Calculations on the TiN/HfO2 (2.1 nm)/SiO2 (0.4 nm) gate stack with 2 Al and 1 Zr in the cap plane, 3 vacancies in the oxygen plane and 4 vacancies in the contact plane with drift-diffusion with the PBEsol/HSE06 barrier yield a transistor threshold voltage V_TH of 1.01 V and a channel sheet charge density of 9.57e-06 10¹²/cm².

Calculations on TiC on 1.8 nm HfO2 and 0.7 nm SiO2, oxygen plane with 3 N, contact plane with 4 Al, second plane with 1 N with our DFT code (PBE) yield a transistor threshold voltage V_TH of -0.285 V, a log10(J_G) of -1.43 A/cm², a metal gate EWF of 3.92 eV and a work of separation per unit area of 6.12 J/m2.

Calculations on WC on 2.4 nm HfO2 and 0.4 nm SiO2, cap plane with 1 Sc, oxygen plane with 3 N with VASP (PBE) yield a transistor threshold voltage V_TH of 0.333 V, a log10(J_G) of -5.02 A/cm², a channel sheet charge density of 6.49 10¹²/cm² and a metal gate EWF of 4.53 eV.

With VASP (PBE), we obtain for the MoC gate on 1.8 nm of HfO2 over 0.7 nm of interfacial SiO2 (2 Al in the atomic plane of the cap) a transistor threshold voltage V_TH of 0.0693 V, a log10(J_G) of -2.89 A/cm², a channel sheet charge density of 9.91 10¹²/cm² and a metal gate EWF of 4.27 eV.

Calculations on the HfN gate on 2.1 nm HfO2 with a 0.5 nm SiO2 interfacial layer, 3 N in the oxygen plane and 4 W in the plane of contact with our DFT code (r²SCAN) yield a transistor threshold voltage V_TH of 0.0701 V, a log10(J_G) of -3.03 A/cm² and a metal gate EWF of 4.27 eV.

Calculations on TaC on 1.8 nm HfO2 and 0.7 nm SiO2, cap plane with 1 Ti, oxygen plane with 2 N with drift-diffusion with the PBEsol/HSE06 barrier yield a transistor threshold voltage V_TH of 0.336 V.

Calculations on NbN/1.4 nm HfO2/0.8 nm SiO2 gate stack (oxygen plane: 3 N, contact plane: 4 Hf, 2nd plane: 4 C) with our DFT code (r²SCAN) yield a transistor threshold voltage V_TH of -0.712 V and a metal gate EWF of 3.49 eV.

Calculations on ZrN on 2.3 nm HfO2 and 0.7 nm SiO2, cap plane with 2 Al, oxygen plane with 3 vacant, contact plane with 4 vacant, second plane with 1 O with drift-diffusion with the PBEsol barrier (HSE06 oxide band edges) yield a transistor threshold voltage V_TH of 0.570 V and a channel sheet charge density of 1.62 10¹²/cm².

Calculations on NbC on 2.4 nm HfO2 and 0.7 nm SiO2, cap plane with 1 Al and 2 Zr, oxygen plane with 3 vacant, contact plane with 4 vacant, second plane with 2 N with our DFT code (PBE) yield a transistor threshold voltage V_TH of 0.568 V, a log10(J_G) of -8.28 A/cm², a channel sheet charge density of 1.62 10¹²/cm², a metal gate EWF of 4.78 eV and a work of separation per unit area of 7.88 J/m2.

With our DFT code (LDA), we obtain for the VN metal gate on 1.8 nm of HfO2 over 0.7 nm of SiO2 with 1 scandium atom(s) in the capping plane and with 3 oxygen-plane and 4 contact-plane sites vacant a transistor threshold voltage V_TH of 0.198 V, a log10(J_G) of -3.44 A/cm², a metal gate EWF of 4.40 eV and a work of separation per unit area of 8.19 J/m2.